According to DFT (r2SCAN), Nb2V4Ga3C3 (C2/c, no. 15) has an ωp of 3.01 eV, an rms Fermi velocity ⟨v_F²⟩^(1/2) of 2.76 ×10⁵ m/s, a ρ·λ of 16.4 ×10⁻¹⁶ Ω m², a minimum plasma frequency of 1.83 eV, a Drude plasma energy (maximum over directions) of 3.46 eV and a ρ0λ along the best axis of 12.8 ×10⁻¹⁶ Ω m². At the r2SCAN+rVV10 level, Rb2MnPo2S6 (P63/mcm, no. 193) shows a magnetic moment at the Mn site of 4.40 Bohr magnetons. According to r2SCAN+U+rVV10, KTl2MnCl6 (P-1) has an electron effective mass for density of states calculations of 5.1 m₀, an electron effective density of states (Nc) at 300 K of 2.9e+20 cm⁻³, an energy distance to the next-lowest conduction band with the same spin orientation of 3.22 eV, an exchange splitting between the conduction band minima of the two spin channels of 2.43 eV, an effective mass (holes) of 2.8 m₀ and a hole DOS effective mass of 2.9 m₀. According to DFT (r2SCAN), CaZnSbF (P4/nmm, no. 129) has a zz component of the F electric-field-gradient tensor in its principal axis system of -1.24 ×10²¹ V/m² and an asymmetry parameter η of the F EFG tensor of 0.00. According to r2SCAN+rVV10, SrPtTe (P63/mmc, no. 194) has a Sr-4d N(EF) per eV per Sr atom of 0.033, a Pt-5d N(EF) per eV per Pt atom of 0.025, a Te-5s N(EF) per eV per Te atom of 0.006 and a Te-5p N(EF) per eV per Te atom of 0.030. According to r2SCAN+rVV10 shifted to the HSE06 gap, C14H7N3O6 (P2/c, no. 13) has a refractive index extrapolated to infinite wavelength of 1.84, an optical permittivity ε_opt of 3.38, a refractive index at a wavelength of 589 nm of 1.91, a long-wavelength Δn of 0.315, a birefringence at a wavelength of 589 nm of 0.351 and a V-number of 16. At the r2SCAN+rVV10 level, GdRhBr6 (C2, no. 5) shows an electron mass 7° off the [101] direction of 0.90 m₀, a me* along b of 3.7 m₀ and an electron mass 7° off the [10−1] direction of 14 m₀. According to DFT (r2SCAN), YAuP2 (P4/nmm, no. 129) has a NN Au–P separation of 2.70 Å, a shortest P–P distance of 2.73 Å and a NN Y–P separation of 2.88 Å. At the DFT (r2SCAN) level, Rh4CuGa3 (Pmmm) shows a NN Rh–Ga separation of 2.53 Å and a NN Rh–Cu separation of 2.58 Å. According to r2SCAN+U, LiFeBO3 (P1, no. 1) has a magnetic moment of 0.22 μB per atom. According to r2SCAN+rVV10, Cs2MnNp2Se6 (C2/m, no. 12) has a distance to the convex hull of 47 meV per atom, a cohesive energy of 4.31 eV atom⁻¹, a D_calc of 5.73 g/cc and a formation energy with SOC of -1.480 eV atom⁻¹. At the DFT (r2SCAN) level, Y3Mg2TiS8 (R-3m, no. 166) shows a Pugh ratio (K/G) of 2.54, a longitudinal acoustic velocity of 5.79 km/s, a sound velocity vT (shear mode) of 2.94 km/s, a mean sound speed of 3.30 km/s, a T_Debye of 343 K and a theoretical minimum κL of 0.79 W m-1 K-1. At the DFT (r2SCAN) level, UMn5P3 (Pnma, no. 62) shows a U-6d N(EF) per eV per U atom of 0.29, a U-5f N(EF) per eV per U atom of 1.16, a Mn-3d N(EF) per eV per Mn atom of 0.48 and a P-3p N(EF) per eV per P atom of 0.094. According to DFT (r2SCAN), Y3P2Te (P-3m1) has a reflectance (λ = 450 nm) of 32 %, a reflectance (λ = 550 nm) of 25 %, a reflectance (λ = 633 nm) of 24 % and a reflectance (λ = 650 nm) of 23 %. According to r2SCAN+rVV10, Ag2ZnBr4 (I-42m) has an elastic modulus c11 of 19.8 GPa, an elastic modulus c12 of 13.1 GPa, an elastic modulus c13 of 19.4 GPa, an elastic modulus c33 of 26.9 GPa, an elastic modulus c44 of 4.0 GPa and an elastic modulus c66 of 2.5 GPa. According to DFT (r2SCAN), Ca2Ni12P7 (P-6, no. 174) has a ρλ along the worst axis of 28.0 ×10⁻¹⁶ Ω m².